{"compound": "Ba2YTaO6", "space_group": "No. 87", "system": "potassium incorporated on the barium sublattice (K_Ba)", "method": "DD-RSH-CAM", "remark": "further charges may be stable", "ε(+1/-1) − Ev [eV]": 1.40, "Ec − ε(+1/-1) [eV]": 4.92}
{"compound": "ZB GaAs", "system": "tin incorporated on the arsenic sublattice (Sn_As)", "method": "DD-RSH-CAM", "ε(+1/0) − Ev [eV]": 0.17, "Ec − ε(+1/0) [eV]": 1.36, "ε(0/-1) − Ev [eV]": 0.55, "Ec − ε(0/-1) [eV]": 0.98, "experiment": "GaAs (F-43m): defect level below the conduction band 5.817 meV (for Sn, donor), defect level below the conduction band 0.006 eV (for Sn, simple donor), defect level above the valence band 0.18 eV (for Sn, acceptor, As site, luminescence), defect level above the valence band 167 meV (for Sn, acceptor, As site)"}
{"compound": "GaAl2N3", "space_group": "No. 8", "system": "oxygen incorporated on the nitrogen sublattice (O_N), site at 0.18 0 0.48, multiplicity 2, Wyckoff letter a", "method": "r2SCAN with HSE06 band edges", "remark": "further charges may be stable", "number of unpaired electrons in the +1 charge state": 0.00, "number of unpaired electrons in the 0 charge state": 1}
{"compound": "C15 ScAl2(100) surface", "space_group": "No. 227", "system": "terminated by a half layer of Sc over 2 Al", "method": "DFT (r2SCAN)", "isotropic part of the surface stress tensor (positive for tension) [N/m]": 1.3}
{"compound": "Mg4ZrAg(101) surface", "space_group": "No. 123", "system": "terminated by Mg over Mg and ZrAg", "method": "DFT (r2SCAN)", "surface energy γ [J/m²]": 1.23}
{"compound": "P2N6H10S", "space_group": "No. 14", "system": "silicon incorporated on the nitrogen sublattice (Si_N), Wyckoff position 4e at (0.01, 0.56, 0.24), chemical potentials fixed by the host's decomposition products", "method": "r2SCAN+rVV10 with HSE06 band edges", "defect formation energy with EF halfway between the VBM and CBM [eV]": 4.55}
{"compound": "CaZn2P2", "space_group": "P-3m1", "system": "(10-12) surface, ending in half a plane of Ca over Zn", "method": "DFT (r2SCAN)", "Δz of surface Ca (positive away from the slab center) [Å]": -0.13}
{"compound": "Ba3In2P4", "space_group": "No. 15", "system": "neutral vacancy on the indium sublattice (V_In), In-rich growth conditions", "method": "r2SCAN+rVV10", "defect formation enthalpy ΔHf [eV]": 2.82}
{"compound": "AgBi4F13", "space_group": "No. 82", "system": "vacancy on the fluorine sublattice (V_F), Wyckoff position 8g (0.07, 0.36, 0.89)", "method": "DD-RSH-CAM", "remark": "further charges may be stable", "ε(+1/-1) − Ev [eV]": 5.46, "Ec − ε(+1/-1) [eV]": 2.52}
{"compound": "Bi3Te4(01-12) surface", "space_group": "No. 166", "system": "terminated by Te over Te and Bi", "method": "r2SCAN+rVV10", "isotropic part of the surface stress tensor (positive for tension) [N/m]": 0.4}
{"compound": "Sc3RuSi3(101) surface", "space_group": "No. 62", "system": "terminated by Si over Sc, Sc and Si", "method": "DFT (r2SCAN)", "isotropic part of the surface stress tensor (positive for tension) [N/m]": 0.7}
{"compound": "LaSb3O9", "space_group": "No. 63", "system": "magnesium incorporated on the lanthanum sublattice (Mg_La)", "method": "r2SCAN with HSE06 band edges", "remark": "further charges may be stable", "luminescence band width at 300 K for capture of an electron by the defect with charge 0 [eV]": 0.71}